Simulation summary

Within r²SCAN, Ba2AgZn4Ga3 (P-4m2) is found to have a unscreened plasma energy of free electrons of 4.19 eV, a least unscreened plasma energy over polarisations of 3.20 eV, a lowest plasmon of 10.84 eV, a plasmonic quality −ε1/ε2 at 633 nm of 0.29, a sunlight absorbed by an opaque piece of 37 % and a daylight through a 10 nm film of 25 %.
Within r²SCAN, Zr<sub>3</sub>CuS (Cmcm) is found to have a unscreened plasma energy of free electrons of 2.73 eV, a least unscreened plasma energy over polarisations of 2.16 eV, a lowest plasmon of 17.64 eV, a plasmonic quality −ε1/ε2 at 633 nm of 0.03, a sunlight absorbed by an opaque piece of 45 % and a daylight through a 10 nm film of 27 %.
TaRu<sub>3</sub> (P6<sub>3</sub>/mmc) was studied in r²SCAN, where its unscreened plasma energy of free electrons equals 5.14 eV, its least unscreened plasma energy over polarisations equals 4.46 eV, its lowest plasmon equals 11.41 eV, its plasmonic quality −ε1/ε2 at 633 nm equals 0.06, its sunlight absorbed by an opaque piece equals 34 % and its daylight through a 10 nm film equals 12 %.
Sr5Ir2Zn5 (C2/m) was studied in r²SCAN, where its unscreened plasma energy of free electrons equals 2.82 eV, its least unscreened plasma energy over polarisations equals 2.18 eV, its lowest plasmon equals 11.01 eV, its plasmonic quality −ε1/ε2 at 633 nm equals 0.21, its sunlight absorbed by an opaque piece equals 43 % and its daylight through a 10 nm film equals 38 %.